DFT results

Compound; Symmetry; Case; Theory; Result
Bi2I4O13; P212121; -; BEEF-vdW; formation energy -0.59 eV per atom
YCsTe3O8; R-3; structure from r2SCAN relaxation; evGW0; calculated band gap 5.56 eV